Within HSE06-D3(BJ)//r2SCAN+rVV10 with a CCSD(T) cluster correction, the reaction O-AlEt(OH)* + H2O → O-Al(OH)2* + C2H6 (co-reactant's ligand exchange; following O-H* + AlEt3 → O-AlEt2* + C2H6 and then O-AlEt2* + H2O → O-AlEt(OH)* + C2H6; the grafted Al is bonded to one O and one OH of the surface) on α-cristobalite SiO2(101) slab with 4.9 single Si–OH groups per square nanometer of surface (periodic cell with a 1.63 nm² cross section) (remark: r2SCAN+rVV10 missed its lab check on barriers) is found to have an activation barrier (from the adsorbed state) of 1.56 eV, a transition-state energy (relative to the separated reactants) of 0.53 eV and a reverse barrier (from the adsorbed products) of 2.37 eV.